trigonal NbSi7C8 (P3m1, No. 156) was studied in MS2, where its D(E) averaged from about 0.4 eV below to about 0.4 eV above EF equals 0.122 states/eV per atom.
α-cesium tin bromide was studied in GW (G0W0@PBE), where its calculated E_gap equals 1.1 eV.
cubic CdAg2Sn (Fm-3m, No. 225) was studied in PBE (remark: doubtful: the cell is unstable against strain in DFT), where its C11 equals 62.60 GPa, its C12 equals 68.69 GPa and its C44 equals 12.67 GPa.
Within PBE, rhombohedral Ga3AlO6 (R3, No. 146) (+3% (0001) biaxial strain) is found to have a lattice parameter a of 5.151 angstrom, a unit-cell edge length c of 13.26 angstrom, a ρ_calc of 5.432 g/cm^3, a mean nearest-neighbour distance of 1.962 angstrom, a min. O–1NN distance of 1.933 angstrom and a first-shell O bond distance (max.) of 2.154 angstrom.